low-density a-InGaZnO4 (ρ = 5.53 g/cm³), In atom (with a share of the trapped electrons; neighbours O at 2.06 and 2.14 Å; nearest metal Zn at 2.56 Å; 2.48 Å from the defect) at an O vacancy holding one H (charge -1; as H on metal; the missing O was bonded to 2 In and 1 Ga; nearest metals Ga at 2.0 Å, In at 2.6 Å, In at 2.9 Å, Ga at 2.9 Å and Zn at 3.3 Å) / DFT (r2SCAN) (remark: a learned potential made the glass; metals trap two of the electrons, and in HSE06 such forms are almost never as stable as charge +1) / increase in s-electron count within the atomic sphere relative to the same atom without the defect: 0.29